DFT results

PdLi$_{23}$Te$_{12}$ (space group P$\bar{4}$m2) by r2SCAN meta-GGA => G-modulus 19 GPa, Young's modulus 46 GPa
FeSiB (space group C2/m) by r2SCAN meta-GGA => enthalpy of formation -0.17 eV per atom
Al$_{2}$GeSiTe$_{6}$ (space group Cc) by r2SCAN+rVV10 => enthalpy of formation -0.23 eV per atom
Ti$_{4}$GeN$_{2}$ (space group Cmcm), (130) slab by r2SCAN meta-GGA => electron work function 3.79 eV
Al$_{2}$MnSi (space group P4$_{2}$/mnm) by HSE06 hybrid DFT => calculated minimum direct band gap 1.13 eV
Ag$_{2}$Zr$_{3}$B$_{4}$ (space group R$\bar{3}$m) by r2SCAN meta-GGA => crystal density 7.26 g cm⁻³, decomposition energy (negative if stable) 61 meV/atom, cohesive energy 5.96 eV per atom, electronic DOS g(E$_{F}$) 0.35 per eV per atom
NaInS2 (space group R-3m) by HSE06 hybrid DFT => calculated minimum direct band gap 3.05 eV, calculated band gap with SOC 2.83 eV, crystal density 4.00 g cm⁻³, decomposition energy (negative if stable) -58 meV/atom [measured: band gap = 2.3 eV]
MoMgF$_{8}$ (space group P$\bar{4}$2$_{1}$m) by r2SCAN+rVV10 => enthalpy of formation -3.02 eV per atom